First-principles data

formula; symmetry; system; functional; remark; surface formation energy [J m-2]
(010) YIn₂GaN₄ surface; #8; film 3.6 angstroms in thickness; GGA-PBE; -; 0.94
(112̄0) NaNCO surface; #160; film 3.5 angstroms in thickness; LDA; -; 0.27
(001) FeSi-type manganese monosilicide surface; -; film 4.5 angstroms in thickness; GGA-PBE; -; 2.01
(100) WGeSi surface; #107; film 8.2 angstroms in thickness; revPBE; doubtful: it includes the strain energy of another functional's geometry; 2.10
PbSn4SeTe4; I4mm; (110) surface, 9.6 Å film; PET-MAD-S 1.6 (machine-learned potential); -; 0.24
hcp Ir; P63/mmc; (10-10) surface, 14.3 Å film; GGA-PBE; -; 2.28
(112̄0) VWCN surface; #160; film 9.1 angstroms in thickness; r²SCAN; doubtful: it includes the strain energy of another functional's geometry; 2.33
CrB; Cmcm; (001) surface, 8.7 Å film; WC; doubtful: it includes the strain energy of another functional's geometry; 4.38
(100) ordered HfGe₀.₅Si₁.₅ surface; #5; film 6.6 angstroms in thickness; MACE-MPA-0 (machine-learned potential); -; 1.60
(100) Ga₃N₂As surface; #44; film 6.9 angstroms in thickness; MACE-MPA-0 (machine-learned potential); -; 0.54
(110) Ti₂CN surface; #123; film 6.4 angstroms in thickness; GGA-PBE; doubtful: it includes the strain energy of another functional's geometry; 1.35
TlBi; F-43m; (110) surface, 19.4 Å film; rVV10; doubtful: it includes the strain energy of another functional's geometry; 0.26
(100) tetragonal hafnia surface; -; film 10.8 angstroms in thickness; PET-MAD-S 1.6 (machine-learned potential); -; 1.29
(100) WPt₃ surface; #139; film 7.8 angstroms in thickness; EAM (force field); -; 2.17
(110) pyrite-type ruthenium(IV) oxide surface; -; film 5.1 angstroms in thickness; GGA-PBEsol; -; 1.95
(010) tantala surface; #59; film 13.0 angstroms in thickness; rev-vdW-DF2; doubtful: it includes the strain energy of another functional's geometry; 0.83
cubic BAs; F-43m; (110) surface, 8.5 Å film; GGA-PBE; -; 1.48
(112̄0) ordered Mg₀.₂Zn₀.₈S surface; #160; film 7.8 angstroms in thickness; GGA-PBE; -; 0.41
(100) CaNiGeH surface; #129; film 3.9 angstroms in thickness; GGA-PBEsol; -; 1.08
CsI3; Pnma; (001) surface, 15.7 Å film; GGA-PBE; -; 0.05
(112̄0) WAlN₂ surface; #156; film 5.9 angstroms in thickness; GGA-PBEsol; -; 1.52
(112̄0) LiNbO3-type zinc metastannate surface; -; film 8.0 angstroms in thickness; GGA-PBE; -; 1.19
(101̄0) ZrTa₂C₃ surface; #164; film 8.3 angstroms in thickness; MACE-MPA-0 (machine-learned potential); -; 3.37
(101̄0) HfTi₂N₃ surface; #164; film 8.0 angstroms in thickness; GGA-PBE; -; 2.51
(112̄0) ordered HgS₀.₅Se₀.₅ surface; #156; film 4.3 angstroms in thickness; PET-MAD-S 1.6 (machine-learned potential); -; 0.17
(101̄0) Mg₂PtSi surface; #194; film 11.0 angstroms in thickness; GGA-PBE; doubtful: it includes the strain energy of another functional's geometry; 1.36
(001) scandium aluminate perovskite surface; -; film 7.5 angstroms in thickness; PET-OMAD-S (machine-learned potential); -; 1.77
CoSe; P63/mmc; (11-20) surface, 7.1 Å film; GGA-PBEsol; -; 0.27
(001) Au₃Ag₂ surface; #71; film 7.2 angstroms in thickness; EAM (force field); -; 0.90
(100) NbMo₂ surface; #69; film 7.9 angstroms in thickness; RPBE; doubtful: it includes the strain energy of another functional's geometry; 3.04
TlIn; R-3m; (11-20) surface, 7.0 Å film; PET-OMat-S (machine-learned potential); -; 0.29
wurtzite CdS; P63mc; (10-10) surface, 7.2 Å film; GGA-PBE; doubtful: it includes the strain energy of another functional's geometry; 0.31